Calculated properties

r²SCAN predicts that orthorhombic Ir2TaSi in Cmcm has a formation energy of -0.7 eV per atom.
r²SCAN gives monoclinic ScPd2Cu2 in C2/m a formation energy of -0.5 eV per atom.
r²SCAN predicts that tetragonal Rb3AgF7 in P4/mbm has a formation energy of -2.2 eV per atom.
r²SCAN gives tetragonal Ra3SiO5 in I4/mcm a formation energy of -3.0 eV per atom.
r2SCAN+rVV10 predicts that orthorhombic CsTl2Sn2Cl7 in Imm2 has a formation energy of -1.4 eV per atom.
r²SCAN predicts that hexagonal TbZn3As3 in P6_3/mmc has a formation energy of -0.7 eV per atom.
r2SCAN+rVV10 gives cubic Fr2BiInI6 in Fm-3m a formation energy of -1.0 eV per atom.
r²SCAN gives monoclinic NaUVO6 in P2_1/c a formation energy of -2.9 eV per atom.
r2SCAN+rVV10 gives monoclinic C14H20Cl2N2Na2O7S2 in C2 a formation energy of -0.4 eV per atom.
r²SCAN predicts that tetragonal AgGa2S4 in P-42m has a formation energy of -0.6 eV per atom.
r²SCAN predicts that tetragonal YW2Si2 in I4/mmm has a formation energy of -0.4 eV per atom.
r²SCAN gives tetragonal Pd10Au11Sn3 in P4mm a formation energy of -0.2 eV per atom.
r²SCAN predicts that Sr2PdIrO6 in C2/m has a formation energy of -1.8 eV per atom.
r2SCAN+rVV10 predicts that orthorhombic NpBr2Cl3 in Imm2 has a formation energy of -1.6 eV per atom.
r²SCAN predicts that triclinic YTa3O9 in P1 has a formation energy of -3.3 eV per atom.
r²SCAN predicts that orthorhombic Co4Al3Ge in Pmmm has a formation energy of -0.4 eV per atom.